Calculated properties

Formula & Case & Method & Remark & s-projected atomic spin population (PAW sphere) [electrons] & p contribution to the atom's net spin in its projector augmented-wave (PAW) sphere [electrons] & d-projected spin population within the atomic PAW sphere [electrons] \\
\hline
amorphous InGaZnO$_{4}$ with a low mass density of 5.24 g cm⁻³ & Zn atom (neighbours O at 1.87, 1.88 and 1.90 Å; nearest metal Ga at 2.83 Å; 2.78 Å from the defect) at an O vacancy holding one H (charge 0; as H on metal; the missing O was bonded to 2 Ga and 1 Zn; nearest metals Ga at 2.1 Å, Ga at 2.5 Å, Zn at 2.7 Å, Ga at 3.4 Å and In at 3.4 Å) & r²SCAN & a learned potential made the glass; this form is never the stable one in HSE06 & -0.001 & -0.002 & 0.002 \\